Computed values

The complex formed by a vacancy on the W sublattice and an O-on-Se substitution in 2H-tungsten(IV) selenide (2H polytype, at the measured lattice, charge -2, atom: Se with 2 W at 2.47 to 2.52 Å, 2.5 Å from the defect) was studied in r2SCAN ΔSCF (remark: such values missed their lab check, which had only other elements; the ground state's spin is unsure), where its EB(Se 3d) − EB(Se 3d, perfect crystal) equals -1.81 eV, its initial-state component of the selenium 3d XPS chemical shift, referenced to the defect-free host equals -1.51 eV and its final-state relaxation contribution to the Se 3d BE shift from the perfect-lattice value equals -0.30 eV.